First-principles data

With r2SCANh, we obtain for Zn₁₆PbSn₇Si₈P₃₂ (space group I4̄) a cell volume per atom of 20.7 Å3/atom. Calculations on ScHfRe₃Al (space group P6₃mc) with GGA-PBEsol yield a cell volume per atom of 16.6 Å3/atom.